[r2SCAN] SnZr2HfSe8 (space group P-3m1), neutral hafnium vacancy defect, 48-site supercell, all Δμ = 0 relative to the elemental phases (remark: doubtful: it includes the strain energy of another functional's geometry): formation energy = 6.86 eV
[PBEsol] Tl2CsH3F6 (space group C2/m): effective mass of electrons = 0.98 m0
[PBEsol] BiRuO4(001) surface (space group P2_1/c), 3.7 Å thick layer: vacuum work function = 4.88 eV
[SevenNet-l3i5 (machine-learned potential)] Pb7S5SeTe (space group Imm2), neutral lead vacancy defect (site 2 of 7), 28-site supercell, all Δμ = 0 relative to the elemental phases: formation energy = 1.31 eV
[LDA] Hf3Si2 (space group P4/mbm), Cu substituting for Hf (6-fold site), 1 in 18: density of states within about 0.4 eV of the Fermi energy = 0.628 states/eV per atom
[optB88-vdW] Ba2GeSe4 (space group P21/m), P substituting for Se (site 2 of 3), 1 in 16: total spin moment ms of the cell = 1 μ_B, max. atomic spin moment ms = 0.716 μ_B
[LDA] HfSe3 (hafnium triselenide), free-standing 2D crystal: ionisation energy = 5.56 eV
[HSE06] W2Se3Te, sulfur dopant on a selenium site (site 1 of 3) in a sheet, 16.7% S substitution (remark: doubtful): ionisation energy = 5.53 eV
[r2SCAN+D3(BJ)-ATM+SOC] Al5InSr4Ba (space group P-6m2): density of states within about 0.4 eV of the Fermi energy = 0.549 states/eV per atom
[HSE06] CuNiO2 (space group C2/m), (100) surface, 4.8 Å film (remark: doubtful: this k-mesh is coarse for a metal): ionisation energy = 6.02 eV
[PBEsol] TiCeGe(100) surface (space group I4/mmm), 6.0 Å thick layer: magnetic moment per atom = 0.49 Bohr magnetons per atom
[r2SCAN] YLuSc2O6 (space group R3), neutral Lu vacancy, 40-atom cell: calculated maximum bandgap in the neighbourhood of the Fermi energy = 4.194 eV, calculated E_gap (HOMO-LUMO) = 0.577 eV
[rev-vdW-DF2] Al2Y3N5 (space group Immm) (remark: doubtful: it includes the strain energy of another functional's geometry): E_f = -1.41 eV/atom
[HSE06] NiV5 (space group C2/m), chromium dopant on a vanadium site (site 1 of 3), site fraction 1/20: energy of substitution = 1.40 eV
[rVV10] NbZrTe4 (space group P-3m1), tantalum dopant on a niobium site, site fraction 1/4: energy of substitution = 0.34 eV
[PET-OMAD-S (machine-learned potential)] Ga3In3Cu2P4S4 (space group I222): volume = 21.0 Å^3/atom
[r2SCAN] Al2SSe2 (space group Cm): isotropic shear modulus μ (Hill approximation) = 22.16 GPa, Young's modulus (Voigt–Reuss–Hill average) = 54.20 GPa, VRH Poisson's ratio = 0.223, longitudinal sound speed in the polycrystalline material = 4.319 km/s, transverse sound velocity vt of the polycrystalline aggregate = 2.579 km/s, ΘD (elastic) = 293.3 K
[PBEsol] CdHgZn2Sn4Sb8 (space group C2): volume = 32.8 Å^3/atom
[HSE06] Al (aluminum) (space group I4/mmm), bismuth at a substitutional site, site fraction 1/36: energy of substitution = 1.61 eV
[PBEsol] La8As3Se5 (space group R-3m), neutral lanthanum vacancy defect (next to 2 As and 4 Se), 32-atom host supercell: density of states within about 0.4 eV of the Fermi energy = 0.414 states/eV per atom
[HSE06] Al2GaInN4 (space group I-42m), neutral gallium vacancy defect, 32-site supercell, all Δμ = 0 relative to the elemental phases (remark: doubtful: it includes the strain energy of another functional's geometry): formation energy = 7.65 eV
[PBEsol] Mo2Ta5(001) surface (space group C2/m), 21.5 Å thick layer: density of states within about 0.2 eV of the Fermi energy = 0.863 states/eV per atom
[LDA] HfAuAg, (110) film, about 8 Å thick, with Hg for the outermost Ag: density of states within about 0.2 eV of the Fermi energy = 0.681 states/eV per atom
[rVV10] Pt2Sn3S10 (space group C2/m): hole effective mass (harmonic mean over directions) = 0.655 m0, isotropic shear modulus μ (Hill approximation) = 21.76 GPa, Young's modulus (Voigt–Reuss–Hill average) = 55.01 GPa, VRH Poisson's ratio = 0.264
[r2SCAN] InIr2Ca2(100) surface (space group P4/mbm), 10.3 Å thick layer: average nearest-neighbor distance ⟨dNN⟩ = 2.682 Å, distance between the top and bottom atomic planes of the slab = 9.528 Å, shortest nearest-neighbor distance = 2.408 Å
[r2SCAN+SOC] InPd2Ti (space group P6_3/mmc) (remark: doubtful: it includes the strain energy of another functional's geometry): E_f = -0.56 eV/atom
[r2SCAN] Ga2Cu4TiSc (space group P4/mmm): density of states within about 0.4 eV of the Fermi energy = 0.503 states/eV per atom, spin polarization near the Fermi level = 25.72 %, max. atomic spin moment ms = 0.686 μ_B
[MACE-MPA-0 (machine-learned potential)] half-Heusler MnNiSb(110) surface, 10.3 Å thick layer: surface formation energy = 1.09 J/m²
[r2SCAN] ZnCoIr2(110) surface (space group P4mm), 7.6 Å thick layer: magnetic moment per atom = 0.55 Bohr magnetons per atom
[r2SCAN] YMg3Ca2 (space group P4/mmm), cadmium dopant on a magnesium site (14-fold site), site fraction 1/12: unit cell dimension a = 3.854 Å, lattice parameter c = 12.04 Å, avg. dopant–NN distance (14 neighbors) = 3.564 Å, change in cell volume per atom = -0.917 %
[WC] B2NP (space group Pmc21), (110) surface, 10.0 Å film (remark: doubtful: it includes the strain energy of another functional's geometry): surface formation energy = 0.75 J/m²
[r2SCAN+rVV10] MoW2S4Se2 (space group P-6m2), vanadium dopant on a molybdenum site, site fraction 1/4: energy of substitution = 0.13 eV